Simulation summary

| Crystal | Symmetry | Theory | Remark | Formation energy [eV per atom] |
|---|---|---|---|---|
| Nb$_{3}$Co$_{8}$ | C2/m | PBE | - | -0.1 |
| Cs2Rb3KBr6 | Cmmm | PBE+D3(BJ) | - | -2.0 |
| MgCdAl3GaO8 | R3m | PBEsol | - | -2.6 |
| Ga$_{5}$PAs$_{4}$ | R3m | r²SCAN | doubtful: it includes the strain energy of another functional's geometry | -0.5 |